First-principles data

tetragonal Nd₂Pd₂O₅ (No. 84)
functional: r²SCANh
ΔE_f: -2.38 eV/atom

tetragonal YbCuAs₂ (No. 129)
functional: DFT-r2SCAN
ΔE_f: -0.79 eV/atom

orthorhombic Ta₃Mo₅ (No. 71)
functional: DFT-r2SCAN
ΔE_f: -0.19 eV/atom

orthorhombic PrAsTe (No. 62)
functional: DFT-r2SCAN
ΔE_f: -1.42 eV/atom

tetragonal hafnia (HfO₂) (No. 137)
functional: DFT-HSE06
ΔE_f: -3.59 eV/atom
experimental value: HfO2 (phase not stated): formation enthalpy -273.6 kcal/mol (298.15 K, combustion calorimetry)

monoclinic Ba₃CaPd (No. 8)
functional: DFT-r2SCAN
ΔE_f: -0.26 eV/atom

tetragonal Zr₄InGe₇ (No. 119)
functional: DFT-r2SCAN
ΔE_f: -0.59 eV/atom

orthorhombic Mg₂GaSn (No. 38)
functional: r²SCAN+rVV10
ΔE_f: -0.13 eV/atom